| Formula | Space group | System | Method | Remark | Result |
|---|---|---|---|---|---|
| TiCrPd$_{4}$ | C2/m | - | DFT (r2SCAN) | not the ground state | density of states within about 0.2 eV of the Fermi level 0.649 states/eV per atom; spin polarisation near the Fermi level 6.56 %; largest spin moment on one atom 3.398 μB |
| TiPdS$_{2}$ | P$\bar{6}$m2 | - | hybrid DFT (HSE06) | - | density of states within about 0.2 eV of the Fermi level 0.711 states/eV per atom; mean Fermi velocity 2.719 10⁵ m/s; shear modulus (Hill average) 32.80 GPa; Young's modulus (Hill average) 88.57 GPa; elastic constant C11 120.0 GPa; elastic constant C12 59.21 GPa |
| Ti$_{5}$Ta | P$\bar{6}$2m | - | mTASK | - | density of states within about 0.2 eV of the Fermi level 1.173 states/eV per atom |
| LaPt4Si | Cmmm | - | DFT (PBEsol) | - | density of states within about 0.2 eV of the Fermi level 0.445 states/eV per atom |
| Hf$_{2}$NbS$_{5}$Te | Cm | - | v2-sregTM | - | density of states within about 0.2 eV of the Fermi level 0.397 states/eV per atom |
| NiPt3Te4 | Fmmm | - | AM05 | - | density of states within about 0.2 eV of the Fermi level 0.410 states/eV per atom |
| Fe4Co4N | I4/mmm | - | DFT (PBEsol) | - | density of states within about 0.2 eV of the Fermi level 1.018 states/eV per atom; spin polarisation near the Fermi level -53.44 %; largest spin moment on one atom 2.427 μB |
| Sc$_{4}$FeSeS$_{2}$ | P2/m | - | vdW-DF2 | - | density of states within about 0.2 eV of the Fermi level 0.427 states/eV per atom |
| CoAgCuAl5 | P3m1 | - | DFT (r2SCAN) | - | density of states within about 0.2 eV of the Fermi level 0.296 states/eV per atom |
| Ta$_{2}$Nb$_{7}$ | C2/m | under an applied pressure of 4 GPa | HSE12s | - | density of states within about 0.2 eV of the Fermi level 1.161 states/eV per atom |
| Ti$_{3}$MoZn$_{2}$ | Cmmm | - | r²SCAN+SOC | - | density of states within about 0.2 eV of the Fermi level 0.906 states/eV per atom |
| La2PdHgSb2O2 | P-4m2 | - | hybrid DFT (HSE06) | - | density of states within about 0.2 eV of the Fermi level 0.205 states/eV per atom |
| TaZnAl$_{2}$ | P4/mmm | - | hybrid DFT (HSE06) | - | density of states within about 0.2 eV of the Fermi level 0.361 states/eV per atom; mean Fermi velocity 7.103 10⁵ m/s; shear modulus (Hill average) 84.34 GPa; Young's modulus (Hill average) 209.7 GPa; energy relative to the I4/mmm structure 31.02 meV/atom; Poisson's ratio (Hill average) 0.243 |
| YSc2Pd3 | P4/mmm | +1.6% biaxial strain in the (001) plane | WC | - | density of states within about 0.2 eV of the Fermi level 0.681 states/eV per atom |
| La$_{2}$RhPt$_{3}$Sn$_{4}$ | P$\bar{4}$m2 | under an applied pressure of 2 GPa | DFT (r2SCAN) | - | density of states within about 0.2 eV of the Fermi level 0.566 states/eV per atom |
| Ti$_{2}$IrAl$_{5}$ | C2/m | - | HSE03 | - | density of states within about 0.2 eV of the Fermi level 0.378 states/eV per atom |
| Mn$_{4}$HgS$_{4}$Te | Cm | - | DFT (PBEsol) | - | density of states within about 0.2 eV of the Fermi level 0.399 states/eV per atom; spin polarisation near the Fermi level -34.09 %; largest spin moment on one atom 4.253 μB |
| Au$_{4}$Ga$_{3}$Bi$_{3}$ | P3m1 | under biaxial strain of +1% in the (0001) plane | hybrid DFT (HSE06) | - | density of states within about 0.2 eV of the Fermi level 0.340 states/eV per atom; energy relative to the unstrained cell 1.538 meV/atom; mean in-plane stress, positive in tension 0.891 GPa |
| InBP2 | P3m1 | +0.75% biaxial strain in the (0001) plane | SCAN+rVV10 | - | density of states within about 0.2 eV of the Fermi level 0.084 states/eV per atom |
| K$_{2}$CrSe$_{2}$ | Ibam | - | r²SCAN+rVV10 | not the ground state | density of states within about 0.2 eV of the Fermi level 0.371 states/eV per atom; spin polarisation near the Fermi level 100 %; largest spin moment on one atom 3.653 μB |
| Ba$_{2}$NiAg$_{3}$Si$_{2}$ | P3m1 | under an applied pressure of 2 GPa | r²SCAN+SOC | - | density of states within about 0.2 eV of the Fermi level 0.414 states/eV per atom |
| RuIr7 | Fm-3m | - | DFT (PBEsol) | - | density of states within about 0.2 eV of the Fermi level 0.962 states/eV per atom |
| La$_{4}$PSbAs$_{2}$ | Cmmm | - | hybrid DFT (HSE06) | - | density of states within about 0.2 eV of the Fermi level 0.041 states/eV per atom |
| AuSbSe | C2/m | under an applied pressure of 6 GPa | r²SCAN+D4 | - | density of states within about 0.2 eV of the Fermi level 0.274 states/eV per atom |